- Ca2LaScCu2Se6 in P-1, periodic 2/2 multilayer: SG4 (remark: doubtful) electron band mass 0.62 mₑ
- ordered Si0.5Ge0.5O2 in I-4, periodic 3/3 multilayer: r2SCAN meta-GGA electron band mass 0.68 mₑ
- LaScAg2Cd2P4 in P3m1, periodic 1/1 multilayer: GGA-PBEsol electron band mass 0.41 mₑ
- Cd2SiGeN4 in I-4, periodic 3/3 multilayer: r2SCAN meta-GGA electron band mass 0.22 mₑ